At the HSE06 level, AgAsKRb (P21/m) shows a mean bond length between the Ag site and its 2 nearest neighbours of 2.546 Å.
According to PBEsol, Ag3La2O6Y (C2/m) has a mean bond length between the Ag site and its 2 nearest neighbours of 2.021 Å.